When monoclinic ordered AlSb<sub>0.6</sub>As<sub>0.4</sub> in Cm, no. 8 (+2.25% (001) biaxial strain, out-of-plane dimension fixed) is calculated with BEEF-vdW, the strain energy is 10.66 meV atom⁻¹ and the average of the two in-plane principal stresses (tension taken as positive) is 2.631 GPa.
We ran r2SCAN on B4PAsSb2 in Amm2 (-0.75% biaxial strain in the (010) plane) and found that its strain energy is 1.814 meV atom⁻¹ and its average of the two in-plane principal stresses (tension taken as positive) is -2.484 GPa.